Simulation summary

| formula | symmetry | expt. | functional | remark | magnetic moment [μB/atom] |
|---|---|---|---|---|---|
| RbCuThSeS2 | Cmcm | - | HSE06 | - | 0.00 |
| wurtzite gallium arsenide | P63mc, #186 | - | r2SCAN | - | 0.00 |
| MnCuP2S6 | C2, #5 | - | r2SCAN+rVV10 | - | 0.00 |
| Al2Be3MgAg2Te8 | P1, #1 | - | r2SCAN+rVV10 | - | 0.00 |
| NaAgGeF6 | Pnn2 | - | HSE06 | - | 0.00 |
| MoZr4C5 | I4/m, #87 | - | r2SCAN | - | 0.00 |
| Ni2CoSi3 | Cmmm, #65 | - | r2SCAN | the magnetic order is undecided | 0.05 |
| ZnCu16Gd7O32 | P2, #3 | - | r2SCAN | the magnetic order is undecided | 1.00 |
| GaAuZr | P63mc, #186 | - | r2SCAN | - | 0.00 |
| Na2Sr4Be5Si5 | R3m | - | r2SCAN+rVV10 | - | 0.00 |
| BaCu2O2 | I41/amd | - | r2SCAN | - | 0.00 |
| Ag2AlBSe4 | I-4 | - | r2SCAN | - | 0.00 |
| hcp magnesium | P63/mmc, #194 | - | r2SCAN+rVV10 | - | 0.00 |
| AuCu3-type ScIn3 | Pm-3m | - | r2SCAN | - | 0.00 |
| lanthanum orthoferrite (LaFeO3) | - | saturation moment per atom 0.0088 μB (orthorhombic perovskite, single crystal, in a saturating field, weak ferromagnetic moment of canted antiferromagnet) | r2SCAN+U | - | 0.00 |
| BaPaReN4 | P4/nmm | - | r2SCAN+rVV10 | - | 0.00 |
| ThHf7C8 | Fm-3m | - | LDA | - | 0.00 |
| Th2SiTe2 | P-3m1, #164 | - | r2SCAN+D4 | - | 0.00 |
| Be2CuCo | P4/mmm, #123 | - | r2SCAN | - | 0.00 |
| La2SiO | R-3m, #166 | - | r2SCAN | - | 0.00 |
| InPd4Mn | Cmcm, #63 | - | r2SCAN | - | 0.00 |
| BiTeSe | C2/m, #12 | - | r2SCAN+rVV10 | - | 0.00 |
| Be2Ta2ZrC4 | R-3m, #166 | - | r2SCAN | - | 0.00 |
| scandium monotelluride (ScTe) | P42/mcm, #132 | - | r2SCAN+rVV10 | - | 0.00 |